HSE gives rhombohedral perovskite potassium niobate a calculated electronic band gap of 3.64 eV.

r²SCANh predicts that Pb2HfTiO6 (space group Pmm2) (-0.8% biaxial strain in the (001) plane) (remark: doubtful: the step to a band edge, which was taken from another method's bands, may not hold here) has a calculated electronic band gap of 3.50 eV.

B3LYP gives zincblende copper(I) chloride a calculated electronic band gap of 2.83 eV. When it is measured, the band gap is 3.4 eV (direct).

GGA-PBEsol gives MgAl₃B₈ (space group Pmmm, #47) (ε_biax = +3.6% in the (001) plane, all other strains zero) a calculated electronic band gap of 0.00 eV.

HSEsol predicts that a freestanding sheet of ZrTiSn₂S₈ (biaxial strain ε∥ = +1.5%) has a calculated electronic band gap of 1.65 eV.

PBEsol0 gives ScY₃O₆ (space group R3, #146) a calculated electronic band gap of 6.88 eV.

PBE0@PBE predicts that CdHgZr₂S₆ (space group R32, #155) ((0001) biaxial strain, ε = +0.8%) has a calculated electronic band gap of 2.58 eV.

r²SCAN gives RbYOSe (space group Pmm2, #25) (in the RbLaOSe lattice) a calculated electronic band gap of 1.04 eV.

r²SCAN predicts that Zn₂HfSnO₆ (space group R3, #146) has a calculated electronic band gap of 3.11 eV.

GW (G₀W₀@PBE) predicts that zincblende boron phosphide has a calculated electronic band gap of 1.91 eV. When it is measured, the band gap is 2.0 eV (298 K).

GGA-PBEsol predicts that Mg₆LuHf (space group P6̄m2, #187) has a calculated electronic band gap of 0.00 eV.

GGA-PBE predicts that Ti3Al (space group I4/mmm) has a calculated electronic band gap of 0.00 eV. In experiments on Ti3Al (P63/mmc), the band gap is 0 eV (metallic, no gap).

HSE gives TaNbP2 (space group Pm) a calculated electronic band gap of 0.00 eV.

GGA-PBE gives PrTiO₃ (space group R3̄c, #167) ((0001) biaxial strain, ε = +1%) a calculated electronic band gap of 0.00 eV.

GGA-PBEsol predicts that a freestanding sheet of WSSe (εyy = +3%, other strain components zero, y in-plane and ⊥ shortest lattice vector) has a calculated electronic band gap of 1.55 eV.

revPBE predicts that w-BN (space group P63mc) (+1.6% biaxial strain in the (10-10) plane, other dimensions held) has a calculated electronic band gap of 5.39 eV. Experiment gives unstrained BN (hexagonal, P63/mmc) a band gap of 6.4 eV (approximate).